Simulation summary

We ran revPBE+D3 on Cr$_2$(SO$_4$)$_3$ in R-3 (remark: D3 may have made this false; in its own antiferromagnetic order) and found that its magnetic moment is 0.0 Bohr magnetons per atom.